r²SCAN+rVV10 gives the CsCl-type YAl (211) surface an electron work function of 3.2 eV.
PBE predicts that the SrCu4As2 (10-17) surface in No. 166 has an electron work function of 4.1 eV.
r²SCAN predicts that the Ba4Pd11Cd2 (0001) surface in No. 166 has an electron work function of 1.7 eV.
r²SCAN+rVV10 gives the LaIrSb (101) surface in No. 62 an electron work function of 2.8 eV.
r²SCAN predicts that the LaRuP (001) surface in No. 129 has an electron work function of 2.6 eV.
r²SCAN gives the NaGa4 (101) surface in No. 139 an electron work function of 3.3 eV.
r²SCAN predicts that the ScTaN2 (0001) surface in No. 194 has an electron work function of 3.5 eV.
PBE gives the (110) surface of LaIr in Pm-3m an electron work function of 3.1 eV.
r²SCAN gives the ThGe2 (021) surface in No. 63 an electron work function of 4.2 eV.
PBE predicts that the (103) surface of Re2Al in I4/mmm has an electron work function of 5.0 eV.
r²SCAN gives the (20-21) surface of hcp Al in P63/mmc an electron work function of 4.2 eV. Measurements on Al (phase not stated) find a work function of 4.3 eV (very clean surface, typical value).
r²SCAN gives the Ta2N (2-1-12) surface in No. 162 an electron work function of 3.7 eV.